Simulation summary

We ran HSE06+D3(BJ)-ATM on InGaSbBi [R3m] and found that its theoretical band-gap energy is 0.0 eV.
We ran PBEsol on a neutral Se interstitial in wurtzite CdSe [P63mc] (36-atom cell) and found that its largest atomic shift in the host crystal is 1.326 Å.
When trigonal Ga3AlN2P2 [P3m1] is calculated with PBE, the N(E) within ~0.4 eV of E_F is 0.077 states/eV per atom.
We ran PBE on cubic Ta4SiC3 [Pm-3m] and found that its enthalpy of formation is -0.1 eV atom⁻¹.
When NaLi3C2O6 [C2/m] is calculated with PBE, the crystal density is 1.970 g/cc, the mean distance to the closest neighbouring atom is 1.557 Å, the lattice parameter along the a axis is 9.665 Å, the unit-cell edge length b is 4.893 Å, the unit-cell edge length c is 5.841 Å and the ∠(a, c) of the conventional cell is 91.49 deg.
When the cubic BN(110) surface [F-43m] (film 7.7 angstroms in thickness) is calculated with LDA, the E_vac − E_VBM is 7.0 eV.
When the monoclinic InScYN3(100) surface [C2/m] (film 9.8 angstroms in thickness) is calculated with PBEsol, the surface formation energy is 2.3 J m-2.
We ran r2SCAN on monoclinic ordered Ag2Se0.5Te0.5 [Pc] and found that its enthalpy of formation is -0.1 eV atom⁻¹.
We ran PBE on the hexagonal CdCsBr3(10-10) surface [P63/mmc] (film 6.8 angstroms in thickness) and found that its mean distance to the closest neighbouring atom is 2.982 Å, its geometric slab thickness excluding atomic radii is 4.364 Å and its minimum distance between any two atoms is 2.785 Å.
We ran LDA on a sheet of GeBi2Te4 [R3m] (1 layer) (remark: doubtful) and found that its E_vac − E_VBM is 4.8 eV.
When a sheet of rhombohedral ordered InTe0.5Se0.5 [R3m] (thickness of 3 layers) is calculated with HSE06 (remark: doubtful), the E_vac − E_VBM is 5.2 eV.
We ran PBE on orthorhombic Al2Ga2AsP3 [Fmm2] and found that its K_0 is 76 GPa.
When orthorhombic Cr3B4 [Immm] is calculated with LDA (remark: doubtful: it includes the strain energy of another functional's geometry), the enthalpy of formation is -0.5 eV atom⁻¹. Experiment gives it a formation enthalpy of -281.2 kJ/mol (orthorhombic, 298 K).
We ran WC on HfPdAl [F-43m] (remark: doubtful) and found that its N(E) within ~0.4 eV of E_F is 1.124 states/eV per atom.
When the NaCl-type MgSe(001) surface (film 8.2 angstroms in thickness) is calculated with HSE06@PBE, the theoretical band-gap energy is 2.8 eV. Experimentally, bulk MgSe (zinc blende, F-43m) has a band gap of 4.05 eV (300 K).
When hexagonal VNb4TaN6 [P-6] is calculated with MACE-MPA-0 (machine-learned potential), the single-crystal elastic constant C44 is 72.23 GPa, the largest normal-mode wavenumber at the simulation cell's Brillouin-zone center is 573.9 cm^-1, the mixing enthalpy with respect to P-6 Ta5VN6 and P-6 Nb5VN6 is -4.053 meV per atom, the Poisson's ratio (Hill) is 0.359, the longitudinal sound velocity v_l (polycrystalline) is 6.648 km s⁻¹ and the transverse elastic wave velocity in the polycrystal is 3.120 km s⁻¹.